Calculated properties

monoclinic HfO2, lanthanum–carbon complex (La_Hf–C_O), charge 0, spin 1/2, on the O site with 4 Hf at a mean 2.20 Å, about C1 symmetry, nucleus: O with 4 Hf at 2.12 to 2.35 Å, 2.6 Å from the atom with the most spin
functional: DD-PBE0 on HSE06 geometries
¹⁷O hyperfine coupling (Axx + Ayy + Azz)/3: -12.5 MHz
¹⁷O dipolar hyperfine coupling T (A∥ = a_iso + 2T): -4.52 MHz
CQ(¹⁷O): -1.40 MHz
integrated spin magnetization in the atom's Voronoi volume: 0.028 electrons

alpha-Al2O3, manganese at the aluminum position, charge -1, spin 5/2, about C3 symmetry, nucleus: O with 3 Al at 1.81 to 1.93 Å and 1 Mn at 2.21 Å, 2.21 Å from the atom with the most spin, mean of 3 alike
functional: DD-PBE0 on HSE06 geometries
¹⁷O hyperfine coupling (Axx + Ayy + Azz)/3: -8.36 MHz
¹⁷O dipolar hyperfine coupling T (A∥ = a_iso + 2T): -1.62 MHz
CQ(¹⁷O): 2.72 MHz
integrated spin magnetization in the atom's Voronoi volume: 0.048 electrons

m-ZrO2, hafnium–carbon complex (Hf_Zr–C_O), charge +1, spin 1/2, on the O site with 3 Zr at a mean 2.09 Å, about C1 symmetry, nucleus: O with 3 Zr at 2.05 to 2.15 Å, 2.75 Å from the atom with the most spin
functional: PBEsol on HSE06 geometries
¹⁷O hyperfine coupling (Axx + Ayy + Azz)/3: -5.34 MHz
¹⁷O dipolar hyperfine coupling T (A∥ = a_iso + 2T): -4.06 MHz
integrated spin magnetization in the atom's Voronoi volume: 0.034 electrons

ordered Hf0.5Zr0.5O2 (Pc), lanthanum–aluminum complex (La_Hf–Al_Zr), polar orthorhombic phase, Hf and Zr in alternate (001) planes, charge -1, spin 1/2, about C1 symmetry, nucleus: O with 1 O at 2.11 Å, 1 Zr at 2.12 Å and 2 Hf at 2.13 to 2.17 Å, 2.11 Å from the atom with the most spin
functional: r²SCAN on HSE06 geometries
remark: this charge is never the stable one; in a test radical the isotropic part was over 25% off the all-electron value
¹⁷O hyperfine coupling (Axx + Ayy + Azz)/3: -91.2 MHz
¹⁷O dipolar hyperfine coupling T (A∥ = a_iso + 2T): -73.3 MHz

cassiterite (SnO2), palladium at the tin position, charge +1, spin 1/2, about C2v symmetry, nucleus: O with 1 Pd at 1.95 Å and 2 Sn at 2.10 Å, 3.9 Å from the atom with the most spin
functional: HSE06
¹⁷O hyperfine coupling (Axx + Ayy + Azz)/3: -0.41 MHz
¹⁷O dipolar hyperfine coupling T (A∥ = a_iso + 2T): -9.21 MHz
integrated spin magnetization in the atom's Voronoi volume: 0.036 electrons
spin-up minus spin-down p occupation in the atom's PAW sphere: 0.030 electrons

rutile GeO2 (P42/mnm), As on Ge's site next to interstitial H, charge +1, spin 1/2, about C1 symmetry, nucleus: O with 2 Ge at 1.88 to 1.89 Å and 1 As at 1.92 Å, 1.92 Å from the atom with the most spin
functional: HSE06
remark: this charge is never the stable one
¹⁷O hyperfine coupling (Axx + Ayy + Azz)/3: -118 MHz
¹⁷O dipolar hyperfine coupling T (A∥ = a_iso + 2T): -14.1 MHz
CQ(¹⁷O): 8.18 MHz
quadrupolar asymmetry parameter ηQ: 0.31
integrated spin magnetization in the atom's Voronoi volume: 0.088 electrons
net s-electron spin within the atom's projector augmented-wave sphere: 0.013 electrons

wurtzite ZnO (P63mc), Cu on Zn's site next to S on O's site, charge +2, spin 1/2, about C1 symmetry, nucleus: O with 1 S at 1.65 Å and 2 Zn at 2.06 to 2.07 Å, 2.7 Å from the atom with the most spin
functional: r²SCAN on HSE06 geometries
remark: in a test radical the isotropic part was over 25% off the all-electron value
¹⁷O hyperfine coupling (Axx + Ayy + Azz)/3: -2.57 MHz
¹⁷O dipolar hyperfine coupling T (A∥ = a_iso + 2T): -6.51 MHz

monoclinic Ga2O3, lithium–iron complex (Li_Ga–Fe_Ga), charge +1, spin 3, on the Ga site with 4 O at a mean 1.84 Å and the Ga site with 6 O at a mean 2.00 Å, about C1 symmetry, nucleus: O with 1 Fe at 1.71 Å, 1 Li at 1.96 Å and 1 Ga at 2.04 Å, 1.71 Å from the atom with the most spin
functional: DD-PBE0 on HSE06 geometries
¹⁷O hyperfine coupling (Axx + Ayy + Azz)/3: -5.30 MHz
¹⁷O dipolar hyperfine coupling T (A∥ = a_iso + 2T): 7.70 MHz
CQ(¹⁷O): -7.39 MHz
integrated spin magnetization in the atom's Voronoi volume: 0.078 electrons

B1 MgO, vacancy–sodium complex (v_Mg–Na_Mg), charge 0, spin 3/2, about Cs symmetry, nucleus: O with 6 Mg at 2.09 to 2.16 Å, 2.77 Å from the atom with the most spin
functional: r²SCAN on HSE06 geometries
remark: in a test radical the isotropic part was over 25% off the all-electron value
¹⁷O hyperfine coupling (Axx + Ayy + Azz)/3: -4.53 MHz
¹⁷O dipolar hyperfine coupling T (A∥ = a_iso + 2T): -4.88 MHz

Si2N2O (Cmc2_1), aluminum–aluminum complex (Al_Si–Al_Si), charge 0, spin 1, about C1 symmetry, nucleus: O with 2 Si at 1.61 to 1.64 Å, 4.54 Å from the atom with the most spin
functional: r²SCAN on HSE06 geometries
remark: in a test radical the isotropic part was over 25% off the all-electron value
¹⁷O hyperfine coupling (Axx + Ayy + Azz)/3: -4.76 MHz
¹⁷O dipolar hyperfine coupling T (A∥ = a_iso + 2T): -2.44 MHz

antiferrodistortive SrTiO3, rhodium at the titanium position, charge 0, spin 1/2, about C1 symmetry, nucleus: O with 2 Ti at 1.88 to 2.03 Å and 2 Sr at 2.65 to 2.69 Å, 4.25 Å from the atom with the most spin
functional: r²SCAN on HSE06 geometries
remark: some of the distortion may be the host's own; in a test radical the isotropic part was over 25% off the all-electron value
¹⁷O hyperfine coupling (Axx + Ayy + Azz)/3: -2.04 MHz
¹⁷O dipolar hyperfine coupling T (A∥ = a_iso + 2T): -2.09 MHz

low quartz (SiO2), rhenium at the silicon position, charge +1, spin 1, about C2 symmetry, nucleus: O with 2 Si at 1.60 to 1.62 Å, 4.14 Å from the atom with the most spin, mean of 2 alike
functional: r²SCAN on HSE06 geometries
remark: in a test radical the isotropic part was over 25% off the all-electron value
¹⁷O hyperfine coupling (Axx + Ayy + Azz)/3: -0.95 MHz
¹⁷O dipolar hyperfine coupling T (A∥ = a_iso + 2T): -0.30 MHz

hafnon (HfSiO4), silicon–silicon complex (Si_Hf–Si_Hf), charge +2, spin 1, about C1 symmetry, nucleus: O with 1 Si at 1.59 Å and 1 Hf at 2.08 Å, 3.07 Å from the atom with the most spin
functional: PBEsol on HSE06 geometries
¹⁷O hyperfine coupling (Axx + Ayy + Azz)/3: -13.7 MHz
¹⁷O dipolar hyperfine coupling T (A∥ = a_iso + 2T): 0.83 MHz
CQ(¹⁷O): -2.66 MHz
integrated spin magnetization in the atom's Voronoi volume: 0.082 electrons

cubic diamond (C), oxygen–magnesium complex (O_C–Mg_C), charge +1, spin 3/2, about Cs symmetry, nucleus: O with 2 C at 1.42 Å and 1 Mg at 1.72 Å, part of the defect, 2.09 Å from the atom with the most spin
functional: DD-PBE0 on HSE06 geometries
remark: the ground state is unsure
¹⁷O hyperfine coupling (Axx + Ayy + Azz)/3: -56.5 MHz
¹⁷O dipolar hyperfine coupling T (A∥ = a_iso + 2T): -5.17 MHz
CQ(¹⁷O): -12.3 MHz
integrated spin magnetization in the atom's Voronoi volume: 0.102 electrons

ZrSiO4 (I4_1/amd), hydrogen–fluorine complex (H_i–F_O), charge +1, spin 1/2, about C1 symmetry, nucleus: O with 1 Si at 1.61 Å and 2 Zr at 2.21 to 2.23 Å, 2.21 Å from the atom with the most spin
functional: HSE06
remark: this charge is never the stable one
¹⁷O hyperfine coupling (Axx + Ayy + Azz)/3: 2.68 MHz
¹⁷O dipolar hyperfine coupling T (A∥ = a_iso + 2T): -1.99 MHz
integrated spin magnetization in the atom's Voronoi volume: 0.039 electrons
spin-up minus spin-down p occupation in the atom's PAW sphere: 0.003 electrons

A-type La2O3, yttrium–nitrogen complex (Y_La–N_O), charge 0, spin 1/2, on the O site with 6 La at a mean 2.73 Å, about Cs symmetry, nucleus: O with 4 La at 2.37 to 2.45 Å, 3.16 Å from the atom with the most spin
functional: DD-PBE0 on HSE06 geometries
¹⁷O hyperfine coupling (Axx + Ayy + Azz)/3: -1.29 MHz
¹⁷O dipolar hyperfine coupling T (A∥ = a_iso + 2T): -1.64 MHz
CQ(¹⁷O): -0.53 MHz
integrated spin magnetization in the atom's Voronoi volume: 0.010 electrons